Simulation summary

With binary-encounter-Bethe (BEB) theory on G0W0 levels//ωB97X-D3(BJ), we obtain for gaseous SbH(tBu)2 (name: bis(tert-butyl)hydridoantimony) (remark: not checked against measurements) a Maxwellian electron-impact ionization rate coefficient at T_e = 2 eV of 1.1e-15 m³/s, a Maxwellian electron-impact ionization rate coefficient at T_e = 3 eV of 7.4e-15 m³/s, a Maxwellian electron-impact ionization rate coefficient at T_e = 5 eV of 4.4e-14 m³/s and a Maxwellian electron-impact ionization rate coefficient at T_e = 10 eV of 2.2e-13 m³/s.

Calculations on gaseous WCl(NH2) (name: amidochlorotungsten) with binary-encounter-Bethe (BEB) theory on G0W0 levels//ωB97X-D3(BJ) (remark: not checked against measurements; a ground state's spin is unsure) yield a Maxwellian electron-impact ionization rate coefficient at T_e = 2 eV of 8.2e-16 m³/s, a Maxwellian electron-impact ionization rate coefficient at T_e = 3 eV of 5.1e-15 m³/s, a Maxwellian electron-impact ionization rate coefficient at T_e = 5 eV of 2.6e-14 m³/s and a Maxwellian electron-impact ionization rate coefficient at T_e = 10 eV of 1.1e-13 m³/s.

With binary-encounter-Bethe (BEB) theory on G0W0 levels//ωB97X-D3(BJ), we obtain for gaseous Fe(CO)3(PH3) (name: tricarbonyl(phosphine)iron) (remark: not checked against measurements; a ground state's spin is unsure) a Maxwellian electron-impact ionization rate coefficient at T_e = 2 eV of 8e-16 m³/s, a Maxwellian electron-impact ionization rate coefficient at T_e = 3 eV of 4.5e-15 m³/s, a Maxwellian electron-impact ionization rate coefficient at T_e = 5 eV of 2.4e-14 m³/s and a Maxwellian electron-impact ionization rate coefficient at T_e = 10 eV of 1.2e-13 m³/s.

With binary-encounter-Bethe (BEB) theory on G0W0 levels//ωB97X-D3(BJ), we obtain for gaseous Mo(iPrCp)2H2 (name: dihydridobis(isopropylcyclopentadienyl)molybdenum) (remark: not checked against measurements) a Maxwellian electron-impact ionization rate coefficient at T_e = 2 eV of 3.1e-15 m³/s, a Maxwellian electron-impact ionization rate coefficient at T_e = 3 eV of 1.7e-14 m³/s, a Maxwellian electron-impact ionization rate coefficient at T_e = 5 eV of 8.7e-14 m³/s and a Maxwellian electron-impact ionization rate coefficient at T_e = 10 eV of 3.9e-13 m³/s.

Calculations on gaseous SiMe3(NiPr2) (name: (diisopropylamino)trimethylsilane) with binary-encounter-Bethe (BEB) theory on G0W0 levels//ωB97X-D3(BJ) (remark: not checked against measurements) yield a Maxwellian electron-impact ionization rate coefficient at T_e = 2 eV of 8.1e-16 m³/s, a Maxwellian electron-impact ionization rate coefficient at T_e = 3 eV of 6.5e-15 m³/s, a Maxwellian electron-impact ionization rate coefficient at T_e = 5 eV of 4.3e-14 m³/s and a Maxwellian electron-impact ionization rate coefficient at T_e = 10 eV of 2.3e-13 m³/s.

Calculations on gaseous AlCl2(NHMe) (name: dichloro(methylamido)aluminium) with binary-encounter-Bethe (BEB) theory on G0W0 levels//ωB97X-D3(BJ) (remark: not checked against measurements) yield a Maxwellian electron-impact ionization rate coefficient at T_e = 2 eV of 2.9e-16 m³/s, a Maxwellian electron-impact ionization rate coefficient at T_e = 3 eV of 2.7e-15 m³/s, a Maxwellian electron-impact ionization rate coefficient at T_e = 5 eV of 1.9e-14 m³/s and a Maxwellian electron-impact ionization rate coefficient at T_e = 10 eV of 1e-13 m³/s.

With binary-encounter-Bethe (BEB) theory on G0W0 levels//ωB97X-D3(BJ), we obtain for gaseous TiF3(NH2) (name: amidotrifluorotitanium) (remark: not checked against measurements) a Maxwellian electron-impact ionization rate coefficient at T_e = 2 eV of 6.9e-17 m³/s, a Maxwellian electron-impact ionization rate coefficient at T_e = 3 eV of 7.9e-16 m³/s, a Maxwellian electron-impact ionization rate coefficient at T_e = 5 eV of 7e-15 m³/s and a Maxwellian electron-impact ionization rate coefficient at T_e = 10 eV of 4.6e-14 m³/s.

Calculations on gaseous Al(CF3)Cl (name: chloro(trifluoromethyl)aluminium) with binary-encounter-Bethe (BEB) theory on G0W0 levels//ωB97X-D3(BJ) (remark: not checked against measurements) yield a Maxwellian electron-impact ionization rate coefficient at T_e = 2 eV of 2e-16 m³/s, a Maxwellian electron-impact ionization rate coefficient at T_e = 3 eV of 1.7e-15 m³/s, a Maxwellian electron-impact ionization rate coefficient at T_e = 5 eV of 1.2e-14 m³/s and a Maxwellian electron-impact ionization rate coefficient at T_e = 10 eV of 6.7e-14 m³/s.

With binary-encounter-Bethe (BEB) theory on Hartree-Fock orbitals with an ωB97M-V threshold, we obtain for gaseous SiMe3(CF3) (name: trimethyl(trifluoromethyl)silane) (remark: not checked against measurements) a Maxwellian electron-impact ionization rate coefficient at T_e = 2 eV of 1.2e-16 m³/s, a Maxwellian electron-impact ionization rate coefficient at T_e = 3 eV of 1.4e-15 m³/s and a Maxwellian electron-impact ionization rate coefficient at T_e = 5 eV of 1.2e-14 m³/s.

With binary-encounter-Bethe (BEB) theory on G0W0 levels//ωB97X-D3(BJ), we obtain for gaseous OsO2Cl2 (name: dichlorodioxoosmium) (remark: not checked against measurements) a Maxwellian electron-impact ionization rate coefficient at T_e = 2 eV of 2.2e-16 m³/s, a Maxwellian electron-impact ionization rate coefficient at T_e = 3 eV of 2.1e-15 m³/s, a Maxwellian electron-impact ionization rate coefficient at T_e = 5 eV of 1.6e-14 m³/s and a Maxwellian electron-impact ionization rate coefficient at T_e = 10 eV of 9e-14 m³/s.

Calculations on gaseous BiO (name: bismuth monoxide) with binary-encounter-Bethe (BEB) theory on G0W0 levels//ωB97X-D3(BJ) (remark: not checked against measurements) yield a Maxwellian electron-impact ionization rate coefficient at T_e = 2 eV of 5.1e-16 m³/s, a Maxwellian electron-impact ionization rate coefficient at T_e = 3 eV of 3e-15 m³/s, a Maxwellian electron-impact ionization rate coefficient at T_e = 5 eV of 1.5e-14 m³/s and a Maxwellian electron-impact ionization rate coefficient at T_e = 10 eV of 5.9e-14 m³/s.

Calculations on gaseous AlBr3(thf) (name: tribromo(tetrahydrofuran)aluminium) with binary-encounter-Bethe (BEB) theory on G0W0 levels//ωB97X-D3(BJ) (remark: not checked against measurements) yield a Maxwellian electron-impact ionization rate coefficient at T_e = 2 eV of 8.2e-16 m³/s, a Maxwellian electron-impact ionization rate coefficient at T_e = 3 eV of 6.7e-15 m³/s, a Maxwellian electron-impact ionization rate coefficient at T_e = 5 eV of 4.2e-14 m³/s and a Maxwellian electron-impact ionization rate coefficient at T_e = 10 eV of 2.1e-13 m³/s.

Calculations on gaseous Ru(EtCp)Et (name: ethyl(ethylcyclopentadienyl)ruthenium) with binary-encounter-Bethe (BEB) theory on G0W0 levels//ωB97X-D3(BJ) (remark: not checked against measurements) yield a Maxwellian electron-impact ionization rate coefficient at T_e = 2 eV of 2.5e-15 m³/s, a Maxwellian electron-impact ionization rate coefficient at T_e = 3 eV of 1.3e-14 m³/s, a Maxwellian electron-impact ionization rate coefficient at T_e = 5 eV of 6.2e-14 m³/s and a Maxwellian electron-impact ionization rate coefficient at T_e = 10 eV of 2.6e-13 m³/s.

With binary-encounter-Bethe (BEB) theory on G0W0 levels//ωB97X-D3(BJ), we obtain for gaseous InCl3(CO) (name: carbonyltrichloroindium) (remark: not checked against measurements) a Maxwellian electron-impact ionization rate coefficient at T_e = 2 eV of 2.8e-16 m³/s, a Maxwellian electron-impact ionization rate coefficient at T_e = 3 eV of 2.8e-15 m³/s, a Maxwellian electron-impact ionization rate coefficient at T_e = 5 eV of 2e-14 m³/s and a Maxwellian electron-impact ionization rate coefficient at T_e = 10 eV of 1.1e-13 m³/s.

Calculations on gaseous NbF3 (name: niobium trifluoride) with binary-encounter-Bethe (BEB) theory on G0W0 levels//ωB97X-D3(BJ) (remark: not checked against measurements; a ground state's spin is unsure) yield a Maxwellian electron-impact ionization rate coefficient at T_e = 2 eV of 2.1e-16 m³/s, a Maxwellian electron-impact ionization rate coefficient at T_e = 3 eV of 1.4e-15 m³/s, a Maxwellian electron-impact ionization rate coefficient at T_e = 5 eV of 8.8e-15 m³/s and a Maxwellian electron-impact ionization rate coefficient at T_e = 10 eV of 4.7e-14 m³/s.

Calculations on gaseous LaEt2(NH2) (name: amidodiethyllanthanum) with binary-encounter-Bethe (BEB) theory on Hartree-Fock orbitals with an ωB97M-V threshold (remark: not checked against measurements) yield a Maxwellian electron-impact ionization rate coefficient at T_e = 2 eV of 1.2e-15 m³/s, a Maxwellian electron-impact ionization rate coefficient at T_e = 3 eV of 7.1e-15 m³/s, a Maxwellian electron-impact ionization rate coefficient at T_e = 5 eV of 3.6e-14 m³/s and a Maxwellian electron-impact ionization rate coefficient at T_e = 10 eV of 1.6e-13 m³/s.

Calculations on gaseous GeMe2Br2 (name: dibromodimethylgermane) with binary-encounter-Bethe (BEB) theory on G0W0 levels//ωB97X-D3(BJ) (remark: not checked against measurements) yield a Maxwellian electron-impact ionization rate coefficient at T_e = 2 eV of 5.2e-16 m³/s, a Maxwellian electron-impact ionization rate coefficient at T_e = 3 eV of 4.4e-15 m³/s, a Maxwellian electron-impact ionization rate coefficient at T_e = 5 eV of 2.8e-14 m³/s and a Maxwellian electron-impact ionization rate coefficient at T_e = 10 eV of 1.4e-13 m³/s.

With binary-encounter-Bethe (BEB) theory on G0W0 levels//ωB97X-D3(BJ), we obtain for gaseous VO2(OH) (name: hydroxodioxovanadium) (remark: not checked against measurements) a Maxwellian electron-impact ionization rate coefficient at T_e = 2 eV of 9.7e-17 m³/s, a Maxwellian electron-impact ionization rate coefficient at T_e = 3 eV of 1.1e-15 m³/s, a Maxwellian electron-impact ionization rate coefficient at T_e = 5 eV of 8.3e-15 m³/s and a Maxwellian electron-impact ionization rate coefficient at T_e = 10 eV of 4.9e-14 m³/s.

Calculations on gaseous LaCl3(C2H4) (name: trichloro(ethylene)lanthanum) with binary-encounter-Bethe (BEB) theory on G0W0 levels//ωB97X-D3(BJ) (remark: not checked against measurements) yield a Maxwellian electron-impact ionization rate coefficient at T_e = 2 eV of 5.1e-16 m³/s, a Maxwellian electron-impact ionization rate coefficient at T_e = 3 eV of 4.6e-15 m³/s, a Maxwellian electron-impact ionization rate coefficient at T_e = 5 eV of 3.1e-14 m³/s and a Maxwellian electron-impact ionization rate coefficient at T_e = 10 eV of 1.6e-13 m³/s.

Calculations on gaseous SnMe2F2 (name: difluorodimethyltin) with binary-encounter-Bethe (BEB) theory on G0W0 levels//ωB97X-D3(BJ) (remark: not checked against measurements) yield a Maxwellian electron-impact ionization rate coefficient at T_e = 2 eV of 1e-16 m³/s, a Maxwellian electron-impact ionization rate coefficient at T_e = 3 eV of 1.2e-15 m³/s, a Maxwellian electron-impact ionization rate coefficient at T_e = 5 eV of 1e-14 m³/s and a Maxwellian electron-impact ionization rate coefficient at T_e = 10 eV of 6.7e-14 m³/s.

With binary-encounter-Bethe (BEB) theory on G0W0 levels//ωB97X-D3(BJ), we obtain for gaseous SiPhCl3 (name: trichloro(phenyl)silane) (remark: not checked against measurements) a Maxwellian electron-impact ionization rate coefficient at T_e = 2 eV of 5.8e-16 m³/s, a Maxwellian electron-impact ionization rate coefficient at T_e = 3 eV of 5.1e-15 m³/s, a Maxwellian electron-impact ionization rate coefficient at T_e = 5 eV of 3.5e-14 m³/s and a Maxwellian electron-impact ionization rate coefficient at T_e = 10 eV of 1.8e-13 m³/s.

With binary-encounter-Bethe (BEB) theory on Hartree-Fock orbitals with an ωB97M-V threshold, we obtain for gaseous TaF4(NiPr2) (name: (diisopropylamido)tetrafluorotantalum) (remark: not checked against measurements) a Maxwellian electron-impact ionization rate coefficient at T_e = 2 eV of 2.1e-16 m³/s, a Maxwellian electron-impact ionization rate coefficient at T_e = 3 eV of 2.1e-15 m³/s, a Maxwellian electron-impact ionization rate coefficient at T_e = 5 eV of 1.8e-14 m³/s and a Maxwellian electron-impact ionization rate coefficient at T_e = 10 eV of 1.2e-13 m³/s.

With binary-encounter-Bethe (BEB) theory on Hartree-Fock orbitals with an ωB97M-V threshold, we obtain for gaseous SeMe(NEt2) (name: (diethylamido)(methyl)selenium) (remark: not checked against measurements) a Maxwellian electron-impact ionization rate coefficient at T_e = 2 eV of 7.6e-16 m³/s, a Maxwellian electron-impact ionization rate coefficient at T_e = 3 eV of 5e-15 m³/s, a Maxwellian electron-impact ionization rate coefficient at T_e = 5 eV of 2.9e-14 m³/s and a Maxwellian electron-impact ionization rate coefficient at T_e = 10 eV of 1.4e-13 m³/s.

With binary-encounter-Bethe (BEB) theory on Hartree-Fock orbitals with an ωB97M-V threshold, we obtain for gaseous TeMePh (name: methyl(phenyl)tellurium) (remark: not checked against measurements) a Maxwellian electron-impact ionization rate coefficient at T_e = 2 eV of 1.4e-15 m³/s, a Maxwellian electron-impact ionization rate coefficient at T_e = 3 eV of 7.8e-15 m³/s, a Maxwellian electron-impact ionization rate coefficient at T_e = 5 eV of 3.8e-14 m³/s and a Maxwellian electron-impact ionization rate coefficient at T_e = 10 eV of 1.7e-13 m³/s.

Calculations on gaseous Mo(C6H6) (name: (benzene)molybdenum) with binary-encounter-Bethe (BEB) theory on G0W0 levels//ωB97X-D3(BJ) (remark: not checked against measurements) yield a Maxwellian electron-impact ionization rate coefficient at T_e = 2 eV of 4.3e-15 m³/s, a Maxwellian electron-impact ionization rate coefficient at T_e = 3 eV of 1.8e-14 m³/s, a Maxwellian electron-impact ionization rate coefficient at T_e = 5 eV of 6.7e-14 m³/s and a Maxwellian electron-impact ionization rate coefficient at T_e = 10 eV of 2.4e-13 m³/s.